## Ba2ZnS3 (Pnma)
r2SCAN + spin-orbit coupling results
SOC-induced valence-band spin splitting: 0.00 meV
linear spin-splitting coefficient for holes: 0.00 eV Å
spin-orbit-induced spin splitting in the conduction band: 0.00 meV
conduction-band spin-splitting constant α: 0.00 eV Å

## C$_{12}$H$_{8}$IN$_{3}$ (P-1, No. 2)
r2SCAN + spin-orbit coupling results
SOC-induced valence-band spin splitting: 0.00 meV
linear spin-splitting coefficient for holes: 0.00 eV Å
spin-orbit-induced spin splitting in the conduction band: 0.00 meV
conduction-band spin-splitting constant α: 0.00 eV Å